First-principles data

Q: What does v2-sregTM give for Pb2FeWO6 (Fm-3m)?
A: The near-Fermi-level density of states (DOS, window half-width ≈ 0.2 eV) is 0.237 states/eV per atom, the spin polarisation in the vicinity of the Fermi level is -100 % and the maximum spin magnetic moment on a single atom is 3.751 Bohr magnetons.

Q: What does MS0 give for WNbCSi (Pmm2)?
A: The near-Fermi-level density of states (DOS, window half-width ≈ 0.2 eV) is 0.419 states/eV per atom and the Fermi velocity averaged over the Fermi surface is 4.104 10⁵ m/s.